Computed values

[HSE06 on r2SCAN geometries] amorphous InGaZnO4 of low density (5.53 g/cm³), O atom (bonded to 1 In, 1 Ga and 2 Zn; 2.49 Å from the defect) at an O vacancy holding two H (charge 0; as two H on metals; the missing O was bonded to 2 In, 1 Ga and 1 Zn; nearest metals Ga at 1.7 Å, Zn at 2.1 Å, In at 2.5 Å, In at 2.8 Å and Ga at 2.9 Å) (remark: such values missed their lab check; a learned potential made the glass): electric quadrupole coupling constant C_Q of the O-17 nucleus = 1.68 MHz